Computed values

## amorphous InGaZnO4, O atom (bonded to 1 In, 1 Ga and 1 Zn; 2.84 Å from the defect) at an O vacancy holding one H (charge +1; as H on metal; the missing O was bonded to 2 In, 1 Ga and 1 Zn; nearest metals In at 2.0 Å, Zn at 2.1 Å, Ga at 2.2 Å, In at 2.8 Å and Zn at 3.2 Å)
DFT (r2SCAN) results
remark: such values missed their lab check; a learned potential made the glass
¹⁷O quadrupole coupling constant (C_Q): 4.92 MHz
asymmetry parameter η of the electric field gradient tensor: 0.51